Computed values

compound  system  theory  remark  result
beta-silicon nitride  Fe_i, +2 charge state with 4 unpaired e⁻  r²SCAN  rough, as an atom is too loosely held to be harmonic  on-site spring constant k_min of iron in the most compliant direction 1.6 eV/Å²; on-site force constant of Fe along the intermediate principal axis 6.7 eV/Å²; maximum principal value of the onsite force-constant tensor Φ_ii of the iron atom 6.9 eV/Å²
adsorbed H on CH2CHCH2-precovered (2.9 nm⁻²) Ni-terminated δ-Ni2Si(100) (cell axes ordered b < a < c)  cell cross-section 1.05 nm^2  RPBE//rev-vdW-DF2  the same calculation in rev-vdW-DF2 missed its lab check on clean surfaces  formation energy E_f with respect to gaseous H2 -0.12 eV; E_ads − E_ads(clean surface), positive if weaker 0.06 eV